We ran N12 on GaAl3AsSb3 (space group Amm2) (at 4 GPa) and found that its lowest zone-centre optic mode frequency (negative when imaginary) is 41.25 1/cm.

We ran PBEsol on cubic NZr (shear strain of +6.75% between the [001] and [110] directions) and found that its lowest zone-centre optic mode frequency (negative when imaginary) is 493.4 1/cm.

We ran r2SCAN on tetragonal HfSi2Ta2Zr (space group I4mm) and found that its lowest zone-centre optic mode frequency (negative when imaginary) is 110.8 1/cm.

We ran rVV10 on monoclinic BrSbSe (space group P21/m) and found that its lowest zone-centre optic mode frequency (negative when imaginary) is 49.26 1/cm.

When CdI2-type HfSe2 is calculated with rVV10, the lowest zone-centre optic mode frequency (negative when imaginary) is 84.67 1/cm, the orientation-averaged phonon thermal conductivity at 300 K is 5.906 W/mK, the phonon thermal conductivity κ_ph in the plane normal to c at 300 K is 7.990 W/mK and the average lattice thermal conductivity of the isotopically pure crystal at 300 K is 5.949 W/mK.

In experiments on KNbO3 (Amm2), the electronic permittivity is 4.5 (single crystal, at 1060 nm, square of refractive index at 1.06 um) and the refractive index is 2.33 (at 633 nm). We ran r2SCAN on orthorhombic KNbO3 and found that its lowest zone-centre optic mode frequency (negative when imaginary) is -41.46 1/cm, its ⟨ε_∞⟩ is 4.896 and its orientationally averaged refractive index in the long-wavelength limit is 2.213.

When trigonal AsGa2In2Sb3 (space group P3m1) is calculated with PET-MAD-S 1.6 (machine-learned potential), the lowest zone-centre optic mode frequency (negative when imaginary) is 32.17 1/cm.

When tetragonal Au2CuZn (space group P4/mmm) is calculated with MACE-MPA-0 (machine-learned potential), the lowest zone-centre optic mode frequency (negative when imaginary) is 62.79 1/cm.